Simulation summary

PBEsol gives a neutral Ta_{Ti} center in TiTaSi2 (P-6m2) (relative to the pure elements, supercell of 36 atoms) (remark: doubtful) an energy of formation of 0.36 eV.

PBEsol predicts that a neutral V_{Ru} center in NbRu2Al (P4/mmm) (relative to the pure elements, supercell of 32 atoms) (remark: doubtful: it includes the strain energy of another functional's geometry) has an energy of formation of 2.22 eV.